* Br6CdGeTl2 (R3, No. 146): r2SCAN+rVV10 electron density of states mass 0.76 m_e, effective density of conduction states at 300 K 1.7e+19 per cm³, distance to the next conduction band 1.76 eV, hole mass 0.86 m_e, hole density of states mass 2.3 m_e, effective density of valence states at 300 K 8.7e+19 per cm³
* Ba3In2TeO9 (Immm): r²SCAN shear modulus 75.5 GPa, Young's modulus 191 GPa, Poisson ratio 0.26, density 6.96 g/cm³, hydrostatic bulk modulus 134 GPa, universal anisotropy index 0.01
* Cr4MnTe8 (R-3m, No. 166): r2SCAN+SOC magnetic anisotropy constant -2.04 MJ/m³, magnetic anisotropy energy -0.87 meV per magnetic atom, spin magnetisation 0.54 T
* FeMo6N2Ni3 (P2_1, No. 4): r²SCAN electrons per atom (filled shells, N 2p) 4.0, band centre from the Fermi level (filled shells, N 2p) -6.58 eV
* RbSrUO4 (I4mm): r2SCAN+U shifted to the HSE06 gap refractive index at 589 nm (across c) 1.88, refractive index at 589 nm (along c) 1.97
* N5TaY4 (I4, No. 79): r²SCAN daylight through a 10 nm film 87 %, width of hyperbolic range 0.00 eV, mean interband ε2 from 800 to 2500 nm 10
* Ca2Mn2O7 (P-1): HSE sizes of the largest moments within atomic spheres (Mn) 1.65 μB
* C7H10FN3O3S (P-1, No. 2): r2SCAN+rVV10 bulk over shear modulus 2.81, longitudinal sound speed 3.67 km/s, transverse sound speed 1.80 km/s, mean sound speed 2.02 km/s, Debye temperature 284 K, minimum lattice thermal conductivity 0.90 W/(m K)
* Al3La3Si2 (Cmcm, No. 63): r²SCAN mean Bader charge (La) 1.31 e, mean Bader charge (Si) -2.30 e
* Ni8IrS8 (Fm-3m): r²SCAN electrons per atom (filled shells, Ni 3d) 8.8, band centre from the Fermi level (filled shells, Ni 3d) -2.51 eV, electrons per atom (filled shells, Ir 5d) 7.6, band centre from the Fermi level (filled shells, Ir 5d) -3.90 eV, electrons per atom (filled shells, S 3p) 4.6, band centre from the Fermi level (filled shells, S 3p) -5.46 eV
* In2Ir (I4/mcm, No. 140): r²SCAN formation energy -0.2 eV/atom
* Co3Mn4Pt (Pmmm, No. 47): r²SCAN colour CIELAB (L*) 75, colour CIELAB (a*) -1, colour CIELAB (b*) -6, colour CIELAB (C*) 6
* Ca6NSSn2 (Fm-3m, No. 225): r2SCAN+rVV10 formation energy -1.2 eV/atom
* La6Pt13Ga4 (Im-3m): r²SCAN (remark: metallic, and in good metals electrons carry most of the heat) bulk over shear modulus 3.38, longitudinal sound speed 3.84 km/s, transverse sound speed 1.77 km/s, mean sound speed 1.99 km/s, Debye temperature 218 K, minimum lattice thermal conductivity 0.56 W/(m K)
* Cr2FeRhN (Pmm2): r²SCAN states at the Fermi level 0.61 per eV per atom
* C8H12B2N4O5 (P2_12_12, No. 18): r2SCAN+rVV10 hole mass (along b) 1.2 m_e, hole mass (along a) 3.3 m_e, hole mass (along c) 38 m_e
* C10H16Ag2I4N4 (P-1): r2SCAN+rVV10 electron density of states mass 2.3 m_e, effective density of conduction states at 300 K 8.6e+19 per cm³, distance to the next conduction band 0.24 eV, hole mass 3.1 m_e, hole density of states mass 4.4 m_e, effective density of valence states at 300 K 2.3e+20 per cm³
* Cu2FePt8 (C2/m, No. 12): r²SCAN elastic constant (C44) 107 GPa, elastic constant (C55) 57.2 GPa, elastic constant (C66) 104 GPa, elastic constant (C15) -17.0 GPa, elastic constant (C25) 2.7 GPa, elastic constant (C35) 9.5 GPa
* Cl12Cs4SbTl (I4_1/amd, No. 141): r2SCAN+rVV10 energy above hull 0.0 meV/atom, cohesive energy 3.01 eV/atom, density 3.89 g/cm³, formation energy with spin-orbit coupling -1.673 eV/atom
* BaF6Tl2Zn (R-3, No. 148): r²SCAN volume 18 Å³/atom
* FeNi14Sb (P4/mmm, No. 123): r²SCAN electrons per atom (filled shells, Fe 3d) 6.5, band centre from the Fermi level (filled shells, Fe 3d) -3.68 eV, electrons per atom (filled shells, Ni 3d) 8.8, band centre from the Fermi level (filled shells, Ni 3d) -2.30 eV, electrons per atom (filled shells, Sb 5s) 1.6, band centre from the Fermi level (filled shells, Sb 5s) -11.37 eV
* C20H13Br2P (P-1, No. 2): r2SCAN+rVV10 electron density of states mass 3.1 m_e, effective density of conduction states at 300 K 1.4e+20 per cm³, distance to the next conduction band 0.12 eV, hole mass 10 m_e, hole density of states mass 7.3 m_e, effective density of valence states at 300 K 4.9e+20 per cm³
* MoN4Rb2Ti (I-4, No. 82): r²SCAN mean Bader charge (Rb) 0.82 e, mean Bader charge (Ti) 2.03 e, mean Bader charge (Mo) 2.24 e, mean Bader charge (N) -1.48 e
* Co2Mn (Fd-3m, No. 227): r²SCAN permittivity at 633 nm (ε1) -2.7, permittivity at 633 nm (ε2) 21